According to HSE06, the (10-10) facet of rhombohedral Sc$_{4}$RhPd$_{2}$Ag (R-3m, no. 166) (d$_{slab}$ = 6.7 Å) has a density of electronic states g(E) within roughly 0.2 eV on either side of the Fermi level of 0.582 states/eV per atom.
According to r2SCAN, the (001) facet of orthorhombic Mg$_{8}$PdAu$_{2}$ (Immm, no. 71) (d$_{slab}$ = 6.2 Å) (remark: doubtful) has a density of electronic states g(E) within roughly 0.2 eV on either side of the Fermi level of 0.369 states/eV per atom.
At the HSE06 level, a film with its surfaces parallel to the (100) planes of Zr$_{2}$Ge (approx. thickness 10 Å, Hf instead of the outermost Zr) shows a density of electronic states g(E) within roughly 0.2 eV on either side of the Fermi level of 0.769 states/eV per atom.
At the PBEsol level, the (100) surface of Sr2Pd2Ag (P4/mbm) (18.5 Å film) shows a density of electronic states g(E) within roughly 0.2 eV on either side of the Fermi level of 0.459 states/eV per atom.
According to HSE06, the (010) facet of orthorhombic Hf$_{2}$TiN (Immm, no. 71) (d$_{slab}$ = 10.2 Å) has a density of electronic states g(E) within roughly 0.2 eV on either side of the Fermi level of 0.463 states/eV per atom.
At the HISS level, an atomically thin sheet of monoclinic ZrSnTe$_{4}$ (P2/m, no. 10) (2 monolayers) (remark: doubtful: the cells may differ in a second way, such as a distortion that only some of them made, so their differences needn't come from the stated change) shows a density of electronic states g(E) within roughly 0.2 eV on either side of the Fermi level of 0.179 states/eV per atom.
At the PBEsol level, the (100) facet of orthorhombic Ti$_{3}$Ru (Immm, no. 71) (d$_{slab}$ = 9.2 Å) shows a density of electronic states g(E) within roughly 0.2 eV on either side of the Fermi level of 1.338 states/eV per atom.
At the HSE06 level, the (001) facet of orthorhombic Hf$_{3}$CoGe$_{2}$ (Pnma, no. 62) (d$_{slab}$ = 5.1 Å) shows a density of electronic states g(E) within roughly 0.2 eV on either side of the Fermi level of 0.557 states/eV per atom.
At the HSE06 level, the (010) surface of Nb4W3 (Cm) (6.4 Å film) shows a density of electronic states g(E) within roughly 0.2 eV on either side of the Fermi level of 0.843 states/eV per atom.
According to r2SCAN, the (010) facet of monoclinic AuAsTe (Cm, no. 8) (d$_{slab}$ = 4.0 Å) has a density of electronic states g(E) within roughly 0.2 eV on either side of the Fermi level of 0.433 states/eV per atom.
At the HSE06 level, a film with its surfaces parallel to the (100) planes of TiPt$_{8}$ (≈8-Å-thick layer) shows a density of electronic states g(E) within roughly 0.2 eV on either side of the Fermi level of 0.756 states/eV per atom.
At the PBEsol level, orthorhombic NbPtAu (Cmcm, no. 63) shows a density of electronic states g(E) within roughly 0.2 eV on either side of the Fermi level of 0.579 states/eV per atom, an arithmetic mean of the Voigt and Reuss shear moduli of 89.47 GPa, a VRH Young's modulus of 238.2 GPa, a polycrystalline Poisson's ratio ν (Hill average) of 0.331, a longitudinal sound velocity v$_{l}$ (polycrystalline) of 4.613 km/s and a shear sound speed (polycrystalline) of 2.317 km/s.
According to HSE06, the (110) facet of tetragonal AgCu$_{3}$ (P4/mmm, no. 123) (d$_{slab}$ = 7.6 Å) (remark: doubtful) has a density of electronic states g(E) within roughly 0.2 eV on either side of the Fermi level of 0.190 states/eV per atom.
At the HSE06 level, the (100) facet of tetragonal SrMg$_{2}$Ag$_{4}$ (I4/mmm, no. 139) (d$_{slab}$ = 10.7 Å) (remark: doubtful) shows a density of electronic states g(E) within roughly 0.2 eV on either side of the Fermi level of 0.389 states/eV per atom.
At the r2SCAN level, the (11-20) surface of millerite (NiS) (R3m) (18.8 Å film) shows a density of electronic states g(E) within roughly 0.2 eV on either side of the Fermi level of 0.388 states/eV per atom.
At the r²SCAN+SOC level, the (100) surface of BaRuZnP (P4/nmm) (4.0 Å film) shows a density of electronic states g(E) within roughly 0.2 eV on either side of the Fermi level of 0.941 states/eV per atom.